crystal  system  functional  remark  surface binding energy of the solute relative to a substitutional site in bulk Cu, negative for binding, for the site inherited from the cleaved boundary [eV]
Cu (fcc) sigma-3 (111)[1-10] symmetric tilt grain boundary containing S  1 solute atom per 0.66 nm²  r²SCAN  not checked against measurements  -1.56